Calculated properties

Task: estimate the DFT-PBEsol result for Ag substituting for Si at the Σ11 (113)[1-10] symmetric tilt grain boundary in fluorite CoSi2 (1.07 solute atoms per nm²) (remark: not checked against measurements).
Answer: segregation energy from the same sort of site in bulk CoSi2 (negative if bound) (most stable site) -1.36 eV